Calculated properties

With rev-vdW-DF2//r2SCAN+rVV10, we obtain for the reaction [C6H5N]H* + HfCp(NMe2)3 → [C6H5N]Hf(C5H5)(NMe2)2* + HNMe2 (HfCp(NMe2)3 = (cyclopentadienyl)tris(dimethylamido)hafnium) at a full inhibitor layer of aniline (bound by aniline → C6H6N* + ½ H2; 2.7 per nm²) on bare (110) face of tungsten (1.48 nm² cell) (remark: not checked against measurements) a TS energy relative to separated reactants of 0.94 eV, a transition-state energy relative to the adsorbed state of 1.76 eV, a ΔE_rxn (separated reactants → adsorbed products) of 0.62 eV and an E(separated products) − E(separated reactants) of 0.01 eV.
Calculations on the reaction O-H* + HfCl4 → O-HfCl3* + HCl at a full inhibitor layer of butanethiol (bound by BuSH + OH* → C4H9S* + H2O; 3.8 per nm²), less one molecule per cell, on hydroxylated monoclinic HfO2(-111), with 2.3 terminal OH and 2.3 bridging OH per nm² (1.31 nm² cell) with optB88-vdW//r2SCAN+rVV10 (remark: not checked against measurements; from a constrained structure, not a true saddle) yield a TS energy relative to separated reactants of -1.20 eV, a transition-state energy relative to the adsorbed state of 0.65 eV and a ΔE‡ shift of the TS level by the inhibitor (inhibited − uninhibited, best site on each) of 0.96 eV.
Calculations on the reaction [C7H7N]H* + Ru(EtCp)2 → [C7H7N]Ru(EtCp)* + EtCpH (Ru(EtCp)2 = bis(ethylcyclopentadienyl)ruthenium) at a full inhibitor layer of p-toluidine (bound by toluidine → C7H8N* + ½ H2; 4.0 per nm²), less one molecule per cell, on bare (111) face of copper (1.48 nm² cell) with r2SCAN+rVV10 (remark: not checked against measurements; a lower path may exist; a spectator ligand has slipped on or left its metal) yield a TS energy relative to separated reactants of 1.71 eV and a transition-state energy relative to the adsorbed state of 2.53 eV.
With optB88-vdW//r2SCAN+rVV10, we obtain for the reaction Ru(acac)3 → C15H20O6Ru* + H* (by C-H scission; Ru(acac)3 = tris(acetylacetonato)ruthenium) at a full inhibitor layer of bis(dimethylamino)dimethylsilane (bound by SiMe2(NMe2)2 → SiC6H17N2* + ½ H2; 1.9 per nm²) on bare (0001) face of ruthenium (1.57 nm² cell) (remark: not checked against measurements) a TS energy relative to separated reactants of -0.46 eV, a transition-state energy relative to the adsorbed state of 0.97 eV, a ΔE‡ shift of the TS level by the inhibitor (inhibited − uninhibited, best site on each) of 2.26 eV and a ΔE_rxn (separated reactants → adsorbed products) of -1.14 eV.